## gas-phase ligand exchange Sc(Me-amd)Cp2 + AlH3 → ScH(Me-amd)Cp + AlH2Cp, Me-amd: N,N'-dimethylacetamidinate
ωB97X-D3(BJ) results
r(Sc–H) for the bond formed in the first product: 1.84 angstrom
first-product Mayer bond order for the newly created Sc–H bond: 0.94
q_Hirshfeld(Sc) in product 1: 0.44 e
interatomic distance R(Al-C) of the newly created bond in the second product: 2.23 angstrom
Al–C Mayer bond order in the second product (new bond): 1.88
Hirshfeld atomic charge of Al in the second reaction product: 0.40 e